First-principles data

Compound & Symmetry & System & Theory & Remark & Calculated band gap (rigidly separated, far apart) [eV] \\
\hline
SiO2 & P41212 & cleavage on the (101) plane, α-cristobalite structure, cut between atomic planes 0.43 Å apart, with O outermost on both sides & r2SCAN & on a k-mesh that may miss the band edges & 0.04 \\